DFT results

Al4AuSc5(110) surface (space group P4/mmm), film 4.8 angstroms in thickness; r2SCAN; average nearest-neighbor distance 2.865 Å; separation of the film's two opposite outermost atomic planes 3.243 Å; minimum atomic pair distance r_min 2.742 Å